Simulation summary

Within HSE06 hybrid DFT, nitrogen on the oxygen site near the interface of a-Al<sub>2</sub>O<sub>3</sub> on a-InGaZnO<sub>4</sub> (site with 2 Ga, 1 In and 1 Zn neighbors in amorphous InGaZnO<sub>4</sub>, 6.6 Å away from interface 2) (remark: one site in one model; a metastable level; the glass itself may hold the carrier; includes a wider rearrangement of the stack; not converged with the cell's size; an unsure charge correction; this method missed its lab check) is found to have a transition level above valence band of amorphous InGaZnO4 (+5/+4) of 2.35 eV, a transition level below conduction band of amorphous InGaZnO4 (+5/+4) of 0.27 eV, a transition level above valence band of amorphous Al2O3 (+5/+4) of 2.29 eV and a transition level below conduction band of amorphous Al2O3 (+5/+4) of 3.15 eV.

interstitial In near the a-SiO<sub>2</sub>/a-InGaZnO<sub>4</sub> interface (model 2) (depth of 0.6 Å in amorphous SiO<sub>2</sub> from interface 1, 6 O neighbor(s) in charge state +3, 6 O neighbor(s) in charge state +1) was studied in HSE06 hybrid DFT (remark: one site in one model; includes a wider rearrangement of the stack; not converged with the cell's size; this method missed its lab check), where its transition level above valence band of amorphous InGaZnO4 (+3/+1) equals 2.38 eV, its transition level below conduction band of amorphous InGaZnO4 (+3/+1) equals 0.24 eV, its transition level above valence band of amorphous SiO2 (+3/+1) equals 3.82 eV and its transition level below conduction band of amorphous SiO2 (+3/+1) equals 3.65 eV.